Simulation summary

Formula	Method	Remark	Acceptor level above the valence band maximum [eV]
Cu2O:K ([K] = 10^19.6 cm⁻³, growth temperature 600 °C, anion share 0.65)	VASP (PBEsol with hybrid band edges)	-	0.145
GaN, doped with 10^17 cm⁻³ Mg, grown at 1380 °C with anion share 1 and 10^−2 bar of hydrogen, annealed at 800 °C	HSE (33% exact exchange)	hydrogen from H2 or its compound with the anion, whichever gives it the lower chemical potential	0.461